{"formula": "wurtzite GaN", "sg": "P63mc", "case": "Li on Ga's site next to interstitial Li, charge +1, spin 1, about Cs symmetry, nucleus: Li with 4 N at 1.96 to 2.15 Å, 1 Li at 2.09 Å and 3 Ga at 2.48 to 2.51 Å, part of the defect, 2.0 Å from the atom with the most spin", "xc": "PBEsol on HSE06 geometries", "⁷Li Fermi contact coupling A_iso [MHz]": 3.70, "anisotropic ⁷Li hyperfine constant b (A∥ = a + 2b) [MHz]": 1.19, "⁷Li quadrupolar coupling constant CQ [MHz]": 0.16, "atomic spin population (Voronoi partitioning) [electrons]": 0.023}